crystal & space group & system & method & remark & result \\
\hline
hcp Ag & P63/mmc & -1.5% biaxial strain in the (0001) plane & PBE & - & density of states within about 0.2 eV of the Fermi level 0.287 states/eV per atom; mean Fermi velocity 13.43 10⁵ m/s; mean in-plane stress, positive in tension -2.671 GPa \\
CdMnS2 & Cm & - & r2SCAN0 & - & net magnetic moment 0.00 μB/atom \\
orthorhombic W$_{2}$Mn$_{2}$CS & Pmn2$_{1}$, no. 31 & - & PBE & doubtful & density of states within about 0.4 eV of the Fermi level 0.881 states/eV per atom \\
trigonal Hf$_{2}$SSe$_{3}$ & P3m1, no. 156 & - & rev-vdW-DF2 & - & mean electron effective mass 0.48 m_e \\
Si2P2O & Cmc21 & - & HSE06@PBE & - & calculated smallest direct gap 2.268 eV \\
tetragonal Cs$_{2}$FBr & P4/mmm, no. 123 & - & PET-MAD-S 1.6 (machine-learned potential) & - & volume 32.0 Å³/atom \\
orthorhombic Mg$_{2}$Zn$_{2}$TeSe$_{3}$ & Fmm2, no. 42 & -0.75% biaxial strain in the (001) plane & HSE06@PBE & - & calculated band gap 2.39 eV \\
trigonal Fe$_{5}$Ni & P$\bar{3}$m1, no. 164 & - & PBE & - & density of states within about 0.2 eV of the Fermi level 1.053 states/eV per atom; spin polarisation near the Fermi level -60.91 %; largest spin moment on one atom 2.556 μB \\